* CsCuS2 (space group Cmcm), no spin: DFT-r2SCAN formation energy -0.71 eV per atom
* rhombohedral magnesium hafnate (MgHfO₃) (space group R3̄): r²SCANh formation energy -3.44 eV per atom
* monoclinic LiY₄RhSi₄ (space group C2/m): DFT-r2SCAN formation energy -0.87 eV per atom
* AuGa2Bi (space group P-3m1): DFT-PBE formation energy -0.10 eV per atom
* hexagonal RaOs₂O₆ (space group P6₃/mcm): DFT-r2SCAN formation energy -1.64 eV per atom
* antiferrodistortive strontium titanate: r²SCANh formation energy -3.48 eV per atom [observed: SrTiO3 (Pm-3m): formation enthalpy = -1672.4 kJ/mol (298 K)]
* tetragonal V₃B₂ (space group P4/mbm): DFT-r2SCAN formation energy -0.80 eV per atom [observed: formation enthalpy = -303.76 kJ/mol (298 K)]
* orthorhombic dicobalt phosphide: DFT-PBE formation energy -0.52 eV per atom [observed: formation enthalpy = -44.8 kcal/mol (298 K)]
* tetragonal ordered Cd₀.₅Zn₀.₅S (space group I4̄2d): r²SCAN+rVV10 formation energy -0.88 eV per atom
* LiMoS2 (space group P-1): r²SCAN+rVV10 formation energy -1.15 eV per atom
* grossular (Ca₃Al₂Si₃O₁₂): DFT-r2SCAN formation energy -3.31 eV per atom [observed: formation enthalpy = -6646 kJ/mol (298 K)]
* Lu2Ni3AlSi4 (space group Ibam): DFT-PBE formation energy -0.73 eV per atom
* monoclinic aluminum phosphate (AlPO₄) (space group C2): DFT-PBEsol formation energy -2.67 eV per atom [observed: AlPO4 (phase not stated): formation enthalpy = -1733.8 kJ/mol (single crystal, 298 K)]
* rhombohedral Ba₂MnSbO₆ (space group R3̄m): r²SCAN+U formation energy -2.49 eV per atom
* tetragonal BeP₂O₄F₄ (space group I4̄): r²SCAN+rVV10 formation energy -2.74 eV per atom
* hexagonal TiNi₃ (space group P6₃/mmc): DFT-r2SCAN formation energy -0.45 eV per atom [observed: TiNi3 (hexagonal, P63/mmc): formation enthalpy = -33.5 kcal/mol (298 K)]
* monoclinic KScV₃O₅ (space group Pm): r²SCAN+U formation energy -2.49 eV per atom
* BaBeAs2 (space group P21/m): DFT-PBE formation energy -0.67 eV per atom
* rhombohedral ordered Sr₀.₅Ca₀.₅Se (space group R3̄m): DFT-r2SCAN formation energy -2.34 eV per atom
* monoclinic YTeI (space group C2/m): r²SCAN+D4 formation energy -1.64 eV per atom
* tetragonal Hf₂RuPdSb₂ (space group I4̄2d): DFT-PBE formation energy -0.71 eV per atom
* cubic Pr₂Mn₂O₇ (space group Fd3̄m): r²SCAN+U formation energy -2.71 eV per atom
* CsMnO4 (space group Pnma): DFT-r2SCAN formation energy -1.60 eV per atom
* orthorhombic Na₂PbS₂ (space group Pbcn): DFT-r2SCAN formation energy -0.96 eV per atom